an N vacancy near the interface of SiO2 on the polar faces of GaN, 1.3 Å into the GaN from interface 1, the Ga face, (0001), of GaN against SiO2 | HISS (remark: one site in one model; shallow levels aren't counted; the defect moves or rebonds away from this site; includes a wider rearrangement of the stack; its rebonding leaves an atom further out short of a bond) | q(EF = E_VBM), GaN 3 e | q (EF at GaN CBM) -1 e
interstitial H near the pseudomorphic Al0.25Ga0.75N/GaN(0001) interface, 5.0 Å into the Al0.25Ga0.75N from interface 1, the Ga face, (0001), of GaN against Al0.25Ga0.75N, bonded to 1 Ga + 1 N at charge +1, bonded to 1 Al + 2 Ga at charge -1 | TASK (remark: one site in one model; shallow levels aren't counted) | q(EF = E_VBM), GaN 1 e | q (EF at GaN CBM) -1 e
N vacancy close to the GaN(0001)/Al2O3 interface, in GaN, 4.1 Å from interface 1 (GaN (0001), Ga face, against Al2O3), 4 Ga neighbours | HISS (remark: one site in one model; shallow levels aren't counted) | q(EF = E_VBM), GaN 3 e | q (EF at GaN CBM) -1 e